cubic Laves phase LaRh2, Ni at the Rh position (Ni_Rh), sublattice concentration 1/16; DFT-HSE06 (remark: doubtful: the average over energy may be far from the value at the Fermi level itself, and can even change the other way); DOS near EF (about ±0.4 eV): 0.398 states/eV per atom
FeCo2B (space group Pnma); DFT-r2SCAN; DOS near EF (about ±0.4 eV): 0.634 states/eV per atom; spin polarization ratio near the Fermi energy: -56.52 %; maximum local spin moment: 2.865 μ_B